Computed values

We ran PBEsol + transition-state theory with r2SCAN vibrations on Al vacancy in Al3Li [Pm-3m] (remark: the same calculation in r2SCAN missed its lab check on diffusion in compounds; its lowest form is Li vacancy plus Li on Al's site) and found that its base-10 logarithm of the defect diffusivity in cm²/s at 300 °C is -8.7.

When a Pd-site vacancy in palladium monosilicide [Pnma] is calculated with PBEsol + transition-state theory with r2SCAN vibrations (remark: the same calculation in r2SCAN missed its lab check on diffusion in compounds), the base-10 logarithm of the b-axis defect diffusivity in cm²/s at 300 °C is -15.6.

When a Cu interstitial in Al3Cu2 [P-3m1] is calculated with r2SCAN + transition-state theory with r2SCAN vibrations (remark: this method missed its lab check on diffusion in compounds), the lg D of the defect itself, ⊥ c, 300 °C, D in cm² s⁻¹ is -12.7.

When Cu_Al–V_Al defect complex in AlCu3 [Pmmn] (with lattice parameters ordered a < b) is calculated with RPBE + transition-state theory with r2SCAN vibrations (remark: the same calculation in r2SCAN missed its lab check on diffusion in compounds; its lowest form is Cu vacancy plus 2 × Cu on Al's site), the base-10 logarithm of the b-axis defect diffusivity in cm²/s at 300 °C is -10.0.

We ran PBEsol + transition-state theory with r2SCAN vibrations on the Si vacancy on the Si-terminated C49-TiSi2(010) surface (ideal bulk truncation, energetically most favorable termination) (remark: the same calculation in r2SCAN missed its lab check on pure metals' adatoms; this ideal face wouldn't be stable in equilibrium) and found that its log10 of the in-plane defect diffusivity perpendicular to [100] in cm²/s at 300 °C is -6.8, its base-10 logarithm of the surface mass-transport coefficient δD in cm³ s⁻¹ across [100] at 100 °C, stoichiometric material is -28.7, its base-10 logarithm of the surface mass-transport coefficient δD in cm³ s⁻¹ across [100] at 300 °C, stoichiometric material is -22.9 and its base-10 logarithm of the surface mass-transport coefficient δD in cm³ s⁻¹ across [100] at 400 °C, stoichiometric material is -21.2.

We ran RPBE + transition-state theory with r2SCAN vibrations on the Si vacancy on Si-terminated fluorite CoSi2(311) (ideal cut, lowest-energy termination) (remark: the same calculation in r2SCAN missed its lab check on pure metals' adatoms; the vibrations may not be converged with the k-points; a lower path may exist; this ideal face wouldn't be stable in equilibrium) and found that its log10 of the in-plane defect diffusivity perpendicular to [0-11] in cm²/s at 300 °C is -11.2, its base-10 logarithm of the surface mass-transport coefficient δD in cm³ s⁻¹ across [0-11] at 100 °C, stoichiometric material is -28.2, its base-10 logarithm of the surface mass-transport coefficient δD in cm³ s⁻¹ across [0-11] at 300 °C, stoichiometric material is -21.8 and its base-10 logarithm of the surface mass-transport coefficient δD in cm³ s⁻¹ across [0-11] at 400 °C, stoichiometric material is -20.0.

When an isolated Al adatom on tetragonal D0_22 Al3Hf(101) with Al termination (ideal bulk truncation, energetically most favorable termination) is calculated with PBEsol + transition-state theory with r2SCAN vibrations (remark: the same calculation in r2SCAN missed its lab check on pure metals' adatoms), the log10[D_d (cm²/s)] along [010] at T = 300 °C is -3.5, the log10 surface mass diffusivity δD [cm³/s], stoichiometric crystal, [010] direction, 100 °C is -24.3, the log10 surface mass diffusivity δD [cm³/s], stoichiometric crystal, [010] direction, 300 °C is -19.0 and the log10 surface mass diffusivity δD [cm³/s], stoichiometric crystal, [010] direction, 400 °C is -17.5.

When the Ta surface vacancy on CuAl2-structured Ta2Si(110) with mixed Si–Ta termination (ideal bulk truncation, energetically most favorable termination) is calculated with PBEsol + transition-state theory with r2SCAN vibrations (remark: the same calculation in r2SCAN missed its lab check on pure metals' adatoms; this ideal face wouldn't be stable in equilibrium), the log10[D_d (cm²/s)] along [001] at T = 300 °C is -28.8, the log10 surface mass diffusivity δD [cm³/s], stoichiometric crystal, [001] direction, 100 °C is -54.4, the log10 surface mass diffusivity δD [cm³/s], stoichiometric crystal, [001] direction, 300 °C is -38.8 and the log10 surface mass diffusivity δD [cm³/s], stoichiometric crystal, [001] direction, 400 °C is -34.5.